ordered Sc2Mo0.5W0.5N4 [F222] was studied in MACE-MPA-0+D3(BJ) (machine-learned potential), where its average volume per atom equals 12.8 Å3/atom.

HfNbAg [P4/nmm] was studied in PET-OMat-S (machine-learned potential), where its single-crystal elastic constant C44 equals 49.82 GPa, its VRH Poisson's ratio equals 0.333, its polycrystalline longitudinal elastic wave velocity vl equals 4.123 km s⁻¹, its shear sound speed (polycrystalline) equals 2.065 km s⁻¹ and its θD from elastic constants equals 257.7 K.

Within DFT-HSE06, RbPtO6Cl [P312] (uniaxial strain ε = +0.5% along [0001]) is found to have a theoretical Eg of 3.27 eV.

Within PET-OMAD-S (machine-learned potential), IrPd [P-6m2] is found to have a compression modulus of 284 GPa.

Within DFT-PBEsol, ordered In0.8Ga0.2P0.6Sb0.4 [R3m] (+0.8% biaxial strain parallel to (11-20)) is found to have an average volume per atom of 28.1 Å3/atom.

Within rev-vdW-DF2, In5N2PSb2 [Cm] is found to have an average volume per atom of 24.8 Å3/atom.

Within DFT-HSE06, BaAg2Si2 [I4/mmm] is found to have a ΔHf of -0.24 eV per atom.

Within r2SCAN+D4, ordered Cd0.2Zn0.8Se0.2Te0.8 [R3m] is found to have a conduction-band effective mass of 0.13 m₀.

Mg2Zn2SeTe3 [P-4m2] was studied in optB88-vdW+SOC, where its theoretical Eg equals 1.29 eV.

LiInS2 (lithium thioindate) [P-4m2] was studied in PBEsol+D3(BJ), where its theoretical min. direct gap equals 1.906 eV. In experiments on LiInS2 (Pna21), the band gap is 3.57 eV (298 K).

Within DFT-HSE06, MgCd2WO6 [R3] (at a pressure of 5 GPa) is found to have a theoretical Eg of 4.10 eV.

Within DFT-PBEsol, ordered Mg2Sn0.5Ge0.5O4 [P3m1] is found to have a compression modulus of 107 GPa.

Au2Al2SSe3 [C2] was studied in DSH, where its theoretical Eg equals 3.19 eV.

Y2ZrAs3 [I4/mmm] was studied in MACE-MPA-0 (machine-learned potential), where its compression modulus equals 88 GPa.

ordered In0.6Al0.4As0.2Sb0.8 [R3m] (at a pressure of 4.5 GPa) was studied in DFT-PBEsol (remark: without LO-TO splitting), where its highest-frequency Γ mode without LO–TO splitting equals 373 cm-1.

Within DFT-PBEsol, WPtAu [I4mm] (on the lattice of WPtNi) (remark: doubtful) is found to have an ωp ∥ c of 5.532 eV.